Calculated properties

formula	space group	system	functional	result
In<sub>3</sub>GaS<sub>4</sub>	No. 156	-	PBE+D3(BJ)	crystal density 4.491 g/cm^3; nearest-neighbor distance averaged over all atoms 2.488 Å; lattice parameter a 3.800 Å; lattice constant c 16.04 Å; mean S-site bond distance (CN = 3) 2.488 Å
TiFe<sub>3</sub>O<sub>6</sub>	No. 146	+1% biaxial strain in the (0001) plane	GGA-PBE	lattice parameter a 5.113 Å; lattice constant c 13.89 Å; crystal density 4.933 g/cm^3; nearest-neighbor distance averaged over all atoms 1.943 Å; shortest center-to-vertex distance in the Fe coordination polyhedron 1.951 Å; longest Fe bond length in the first coordination shell 2.190 Å
Ge<sub>2</sub>SeTe	No. 31	+1.12% shear strain between [001] and [010]	r²SCAN+rVV10	computed minimum vertical band gap 0.757 eV
TaWC	No. 156	on the lattice of TaNbC	r²SCAN	computed band-gap energy 0.0 eV